First-principles data

Task: estimate the PBE+D3(BJ) result for ordered WSe0.25S1.75 (Cm) ((100) biaxial strain, ε = -3.6%).
Answer: cell length a 25.33 Å, cell parameter along the b axis 3.054 Å, length of lattice vector c 5.287 Å, theoretical density 8.627 g cm⁻³, mean distance to the closest neighbouring atom 2.397 Å and minimum first-shell distance around W 2.383 Å

Task: estimate the PBE+D3(BJ) result for AsClTa (R3m) (under 0.5 GPa).
Answer: cell length a 3.076 Å, length of lattice vector c 41.92 Å, theoretical density 8.453 g cm⁻³, mean distance to the closest neighbouring atom 2.615 Å, minimum first-shell distance around Cl 2.526 Å and distance from Cl to its farthest first-shell neighbor 2.527 Å